DFT results

Q: What does r²SCAN on r²SCAN+rVV10 geometries give for a surface Ga atom (bonded to 3 O, and to C of the adsorbate; 0.1 Å below the adsorbate-free surface's top heavy atom) beside reacted hexafluoroacetylacetone (enol) (split into C5HF6O2 (on Ga and O) and H (on O)) on bare (010) β-Ga2O3 (at a coverage of 0.73/nm²) (remark: the surface is metastable, as it has a lower form; other products may be lower)?
A: The Bader charge of Ga (ground state) is 1.74 e and the Bader charge of Ga (with the core hole, counting its charge) is 2.06 e.